Computed values

According to r2SCAN on HSE06 geometries, W on Hf's site next to Y on Hf's site in HfZrO4 in Pc (polar orthorhombic phase, Hf and Zr in alternate (001) planes, charge -1, spin 1, about C1 symmetry, nucleus: W with 7 O at 2.03 to 2.29 Å, part of the defect and with the most spin) (remark: transition-metal guests' couplings missed their lab check; the orbital term is left out, and may be large; the isotropic part lacks core polarization; in a test radical the isotropic part was over 25% off the all-electron value) has an anisotropic ¹⁸³W hyperfine coupling constant b (A∥ = a + 2b) of 8.11 MHz.
At the DD-PBE0 on HSE06 geometries level, a W interstitial ($\mathrm{W_{i}}$) in zinc blende Si$_{0.5}$Ge$_{0.5}$ in F$\bar{4}$3m (an ordered alloy, charge +1, spin 1/2, about C3v symmetry, nucleus: W with 4 Si at 2.44 to 2.52 Å and 6 Ge at 2.79 to 2.87 Å, part of the defect and with the most spin) (remark: transition-metal guests' couplings missed their lab check; sensitive to the k-mesh; rough, as it's sensitive to the k-mesh; the orbital term is left out, and may be large; the isotropic part lacks core polarization) shows an anisotropic ¹⁸³W hyperfine coupling constant b (A∥ = a + 2b) of 6.82 MHz.
At the HSE06 level, W on In's site next to interstitial F in InGaZnO4 in P2/m (Ga and Zn ordered in rows, charge +1, spin 1/2, on the In site with 6 O at a mean 2.19 Å, about Cs symmetry, nucleus: W with 6 O at 1.74 to 2.08 Å, part of the defect and with the most spin) (remark: transition-metal guests' couplings missed their lab check; sensitive to the k-mesh; the orbital term is left out, and may be large; the isotropic part lacks core polarization; in a test radical the isotropic part was over 25% off the all-electron value) shows an anisotropic ¹⁸³W hyperfine coupling constant b (A∥ = a + 2b) of -34.1 MHz.